Calculated properties

- rutile O2Sn, (Nb_Sn + Al_Sn) complex, charge +1, spin 1/2, about Cs symmetry, nucleus: Sn with 6 O at 2.05 to 2.10 Å, 4.63 Å from the atom with the most spin, mean of 2 alike: PBEsol on HSE06 geometries (remark: the isotropic part lacks core polarization) Fermi contact term of the ¹¹⁹Sn hyperfine interaction 43.6 MHz, anisotropic part (A∥ − a)/2 of the ¹¹⁹Sn hyperfine interaction -0.39 MHz